First-principles data

Zn-substituted rutile TiO<sub>2</sub> with interstitial hydrogen (16-f.u. supercell, 1 Zn_Ti, 2 H_i), minimum-energy arrangement found, unstressed, SG P-1, parent rutile axes a ≤ b, single domain, T = 0 K, fixed strain | DFT-LDA (remark: the same calculation in r2SCAN+rVV10 missed its lab check; the rutile cell can't hold a distortion that may lower it; functionals disagree on whether it's polar; undoped rutile TiO2 comes out much too soft) | effective dielectric constant along the c axis over a ±1 MV/cm field range: 180 | induced polarization along c at 1 MV/cm: 15.83 μC/cm² | c-axis energy storage density (ESD) at 1 MV/cm: 7.37 J/cm³
perovskite GdScO3, (110) film at +2% biaxial strain, space group Pnma, pseudocubic axes a ≤ b, single domain at 0 K and fixed strain | DFT (PBEsol) (remark: not checked against measurements) | large-signal out-of-plane permittivity over ±1 MV/cm: 24.6 | out-of-plane induced polarization at 1 MV/cm: 2.09 μC/cm² | capacitive energy density at 1 MV/cm (E ⊥ film plane): 1.04 J/cm³
Y_Mg + V_Mg co-doped rocksalt MgO (4 and 2 per 16 f.u.), lowest-energy configuration found, zero stress, space group C2, pseudocubic axes a ≤ b ≤ c, single-domain response at 0 K and constant strain | DFT (PBEsol) (remark: not checked against measurements; r2SCAN+rVV10 misses the rise in permittivity seen in real (Be,Mg)O films) | effective dielectric constant along the c axis over a ±1 MV/cm field range: 28.6 | induced polarization at 1 MV/cm in the stiffer direction along the c axis: 2.44 μC/cm² | stored energy density at 1 MV/cm along c (stiffer field polarity): 1.21 J/cm³ | field-induced polarization at 1 MV/cm along c (softer field polarity): 2.44 μC/cm² | energy storage density at 1 MV/cm in the softer direction along the c axis: 1.22 J/cm³
KTaO<sub>3</sub> crystallized in a perovskite lattice, (110) film at +2% biaxial strain, space group Cmm2, pseudocubic axes a ≤ b, single domain at 0 K and fixed strain | DFT (PBEsol) (remark: the same calculation in r2SCAN+rVV10 missed its lab check; the cell is polar, so this may be a frozen ferroelectric's response; the soft mode is very sensitive to the pseudopotentials) | large-signal out-of-plane permittivity over ±1 MV/cm: 138 | out-of-plane induced polarization at 1 MV/cm: 12.11 μC/cm² | capacitive energy density at 1 MV/cm (E ⊥ film plane): 5.12 J/cm³
(P, N) co-doped rutile TiO<sub>2</sub> with 1 P replacing Ti and 1 N replacing O in 16 formula units, most stable configuration found, fully relaxed cell, monoclinic Cm, parent rutile axes with a ≤ b, monodomain, constant strain, T = 0 K | DFT-LDA (remark: the same calculation in r2SCAN+rVV10 missed its lab check; the rutile cell is partly reconstructed; the rutile cell can't hold a distortion that may lower it; the cell is polar, so this may be a frozen ferroelectric's response; undoped rutile TiO2 comes out much too soft) | effective dielectric constant along the c axis over a ±1 MV/cm field range: 131 | induced polarization along c at 1 MV/cm: 11.50 μC/cm² | c-axis energy storage density (ESD) at 1 MV/cm: 5.62 J/cm³
rock-salt CaO with 1 Sr for Ca in 16 formula units, stress-free, space group Im-3m, pseudocubic axes a ≤ b ≤ c, single domain at 0 K and fixed strain | DFT-LDA (remark: not checked against measurements) | effective dielectric constant along the c axis over a ±1 MV/cm field range: 15.6 | induced polarization along c at 1 MV/cm: 1.29 μC/cm² | c-axis energy storage density (ESD) at 1 MV/cm: 0.65 J/cm³
rock-salt MgO with 4 Ba for Mg in 16 formula units, one quasi-random cell, stress-free, space group P1, pseudocubic axes a ≤ b ≤ c, single domain at 0 K and fixed strain | DFT (PBEsol) (remark: not checked against measurements; the rock-salt cell is probably only metastable; the rock-salt cell is partly reconstructed; r2SCAN+rVV10 misses the rise in permittivity seen in real (Be,Mg)O films) | effective dielectric constant along the c axis over a ±1 MV/cm field range: 18.2 | induced polarization at 1 MV/cm in the stiffer direction along the c axis: 1.38 μC/cm² | stored energy density at 1 MV/cm along c (stiffer field polarity): 0.68 J/cm³ | field-induced polarization at 1 MV/cm along c (softer field polarity): 1.66 μC/cm² | energy storage density at 1 MV/cm in the softer direction along the c axis: 0.87 J/cm³
rock-salt CaO supercell with 4 of its 16 Ca atoms replaced by Be, single quasirandom supercell, lattice fixed at its zero-stress parameters, P1 symmetry, a ≤ b ≤ c in pseudocubic notation, single-domain state at 0 K | r²SCAN+rVV10 with PBEsol's Born charges and ε∞ (remark: not checked against measurements) | relative permittivity ε<sub>r</sub> in the b direction from the D–E chord between ±1 MV/cm: 11.2 | field-induced polarization along b at 1 MV/cm: 0.90 μC/cm² | b-axis energy storage density (ESD) at 1 MV/cm: 0.45 J/cm³
rutile TiO<sub>2</sub> with 1 Ti replaced by La and 1 by V in a supercell of 16 formula units, most stable of the configurations considered, sp. gr. P1, a ≤ b (ideal rutile axes), single domain at 0 K, cell fixed at its stress-free shape and volume | DFT-LDA (remark: the same calculation in r2SCAN+rVV10 missed its lab check; the rutile cell is partly reconstructed; the rutile cell can't hold a distortion that may lower it; the cell is polar, so this may be a frozen ferroelectric's response; undoped rutile TiO2 comes out much too soft) | effective dielectric constant along the c axis over a ±1 MV/cm field range: 234 | induced polarization at 1 MV/cm in the stiffer direction along the c axis: 18.28 μC/cm² | stored energy density at 1 MV/cm along c (stiffer field polarity): 8.81 J/cm³ | field-induced polarization at 1 MV/cm along c (softer field polarity): 22.95 μC/cm² | energy storage density at 1 MV/cm in the softer direction along the c axis: 11.82 J/cm³
perovskite-type BaTiO<sub>3</sub> in which lanthanum replaces 2 of the barium atoms and gallium replaces 2 of the titanium atoms in 8 formula units, one special quasirandom structure, relaxed to σ = 0, space group Cm, pseudocubic a ≤ b ≤ c, single-domain, T = 0 K, constant strain | DFT-LDA (remark: the same calculation in r2SCAN+rVV10 missed its lab check; seems to include a switch that may be irreversible; the cell is polar, so this may be a frozen ferroelectric's response) | a-axis relative permittivity between −1 and +1 MV/cm: 167 | electric-field-induced polarisation at 1 MV/cm along the stiffer of the ±a directions: 11.37 μC/cm² | ESD at 1 MV/cm along a (stiffer bias polarity): 4.44 J/cm³ | induced polarization along the a axis at 1 MV/cm for the softer field polarity: 18.00 μC/cm² | a-axis stored energy density U at 1 MV/cm for the softer polarity: 4.76 J/cm³
zinc-doped TiO<sub>2</sub> in the rutile phase (1 Zn replacing Ti, 1 Zn interstitial, 8-f.u. cell), most stable of the configurations considered, sp. gr. P1, a ≤ b (ideal rutile axes), single domain at 0 K, cell fixed at its stress-free shape and volume | r²SCAN+rVV10 with PBEsol's Born charges and ε∞ (remark: this method missed its lab check; functionals give different forms of the rutile cell; functionals disagree on whether it's polar; seems to include a switch that may be irreversible; the cell is polar, so this may be a frozen ferroelectric's response; undoped rutile TiO2 comes out much too soft) | effective dielectric constant along the c axis over a ±1 MV/cm field range: 178 | induced polarization at 1 MV/cm in the stiffer direction along the c axis: 8.40 μC/cm² | stored energy density at 1 MV/cm along c (stiffer field polarity): 3.97 J/cm³ | field-induced polarization at 1 MV/cm along c (softer field polarity): 22.95 μC/cm² | energy storage density at 1 MV/cm in the softer direction along the c axis: 7.68 J/cm³
perovskite-type CaTiO<sub>3</sub> in which lanthanum replaces 4 of the calcium atoms and scandium replaces 4 of the titanium atoms in 8 formula units, single quasirandom supercell, lattice fixed at its zero-stress parameters, P1 symmetry, a ≤ b ≤ c in pseudocubic notation, single-domain state at 0 K | DFT-LDA (remark: the same calculation in r2SCAN+rVV10 missed its lab check; the perovskite cell's tilts and polarity may come from its cation order; the cell is polar, so this may be a frozen ferroelectric's response; r2SCAN+rVV10 overestimates undoped CaTiO3's permittivity) | effective dielectric constant along the c axis over a ±1 MV/cm field range: 76.2 | induced polarization at 1 MV/cm in the stiffer direction along the c axis: 5.72 μC/cm² | stored energy density at 1 MV/cm along c (stiffer field polarity): 2.41 J/cm³ | field-induced polarization at 1 MV/cm along c (softer field polarity): 7.60 μC/cm² | energy storage density at 1 MV/cm in the softer direction along the c axis: 2.82 J/cm³
anatase polymorph of TiO<sub>2</sub> with 2 Zn and 4 Sb incorporated substitutionally at Ti sites for every 12 formula units, lowest arrangement found, stress-free, space group Cc, the ideal anatase cell's axes a ≤ b, single domain at 0 K and fixed strain | r²SCAN+rVV10 with PBEsol's Born charges and ε∞ (remark: this method missed its lab check) | relative permittivity ε<sub>r</sub> in the b direction from the D–E chord between ±1 MV/cm: 32.0 | change in b-axis polarization from 0 to 1 MV/cm, for the stiffer sign of the field: 2.74 μC/cm² | b-axis energy storage density (ESD) at 1 MV/cm in the stiffer sense: 1.36 J/cm³ | b-axis polarization induced by a 1 MV/cm field of the softer polarity: 2.76 μC/cm² | energy-storage density W at E = 1 MV/cm (E ∥ b, softer polarity): 1.37 J/cm³
perovskite BaTiO<sub>3</sub>/BaSnO<sub>3</sub> (001) superlattice, 3 and 1 cation planes in turn, stress-free, space group Amm2, pseudocubic axes a ≤ b, single domain at 0 K and fixed strain | r²SCAN+rVV10 with PBEsol's Born charges and ε∞ (remark: this method missed its lab check; the cell is polar, so this may be a frozen ferroelectric's response) | relative permittivity perpendicular to the layers, evaluated between ±1 MV/cm: 48.2 | field-induced out-of-plane polarization at 1 MV/cm: 4.18 μC/cm² | stored energy density at an out-of-plane field of 1 MV/cm: 2.07 J/cm³
KNbO<sub>3</sub> crystallized in a perovskite lattice, (111) film at +2% biaxial strain, monoclinic Cm, pseudocubic axes named in order a ≤ b ≤ c, single-domain state at 0 K with strain fixed | r²SCAN+rVV10 with PBEsol's Born charges and ε∞ (remark: this method missed its lab check) | large-signal out-of-plane permittivity over ±1 MV/cm: 29.6 | induced OOP polarization at 1 MV/cm (dielectrically stiffer sense): 2.53 μC/cm² | out-of-plane energy storage density at 1 MV/cm (stiffer polarity): 1.25 J/cm³
perovskite BaZrO3 with 1 Cd for Ba in 8 formula units, stress-free, space group Pm, pseudocubic axes a ≤ b ≤ c, single domain at 0 K and fixed strain | r²SCAN+rVV10 with PBEsol's Born charges and ε∞ (remark: not checked against measurements; the cell is polar, so this may be a frozen ferroelectric's response) | a-axis relative permittivity between −1 and +1 MV/cm: 39.4 | ΔP<sub>a</sub> at E = 1 MV/cm: 3.40 μC/cm² | energy-storage density W at E = 1 MV/cm (E ∥ a): 1.69 J/cm³